formula	symmetry	case	functional	computed Eg^dir [eV]
LiLuCl4	I41/a	-1.2% biaxial strain in the (100) plane	HSE06	6.225
orthorhombic YZrNO2	I212121, #24	-	DD-PBE0	4.031
tetragonal La2AsPO8	I-4, #82	-	HSEsol	6.465
double perovskite Sr2AlNbO6	-	+1.5% isotropic strain within the (001) plane	PBEsol	2.951